crystal; case; functional; remark; ¹¹⁵In NMR quadrupolar coupling parameter C_Q [MHz]
amorphous InGaZnO4; "In atom (bonded to 6 O; 3.76 Å from the defect) at an O vacancy holding one H (charge -1; as H on metal; the missing O was bonded to 1 In, 1 Ga and 1 Zn; nearest metals In at 1.8 Å, Zn at 1.9 Å, Ga at 2.1 Å, In at 2.7 Å and In at 3.5 Å)"; HSE06 on r2SCAN geometries; "such values missed their lab check, which had only other elements; a learned potential made the glass; it may ionize in a larger cell; metals trap two of the electrons, and in HSE06 such forms are almost never as stable as charge +1"; 109